compound & system & theory & remark & result \\
\hline
low-density amorphous InGaZnO$_4$ (4.75 g/cm³) & O atom (bonded to 2 In and 1 Ga; 2.96 Å from the defect) at an O vacancy holding one H (charge -1; as H on metal; the missing O was bonded to 2 In and 1 Zn; nearest metals Zn at 1.8 Å, In at 2.3 Å, In at 2.3 Å, Ga at 3.2 Å and Ga at 3.7 Å) & LAK on r²SCAN geometries & such values missed their lab check; a learned potential made the glass; metals trap two of the electrons, and in HSE06 such forms are almost never as stable as charge +1; the sign means little, as η is near 1 & quadrupole coupling C_Q of ¹⁷O 4.91 MHz \\
amorphous In-Ga-O with In:Ga = 3:1 & O atom (bonded to 2 In and 1 Ga; 3.73 Å from the defect) at an O vacancy (charge +2; the missing O was bonded to 1 In and 2 Ga; nearest metals Ga at 2.0 Å, Ga at 2.1 Å, In at 2.2 Å, Ga at 3.2 Å and In at 3.2 Å) & r2SCAN & such values missed their lab check; a learned potential made the glass & quadrupole coupling C_Q of ¹⁷O 4.42 MHz; field-gradient asymmetry η 0.20 \\
amorphous In-Ga-Zn oxide (In:Ga:Zn = 3:1:2) & O atom (bonded to 3 In at 2.05 to 2.20 Å), defect-free, quenched sample 3 & LAK on r²SCAN geometries & such values missed their lab check; a learned potential made the glass & quadrupole coupling C_Q of ¹⁷O 2.75 MHz \\
amorphous In-Ga-Zn oxide (In:Ga:Zn = 2:1:1) & O atom (bonded to 2 In and 1 Ga; 2.94 Å from the defect) at interstitial H (charge -1; as a hydroxyl; nearest metals Ga at 2.4 Å, In at 2.5 Å, In at 2.6 Å, Zn at 2.7 Å and In at 3.0 Å) & HSE06 on r²SCAN geometries & such values missed their lab check; a learned potential made the glass; it may ionize in a larger cell; metals trap two of the electrons, and in HSE06 such forms are almost never as stable as charge +1 & quadrupole coupling C_Q of ¹⁷O 5.11 MHz \\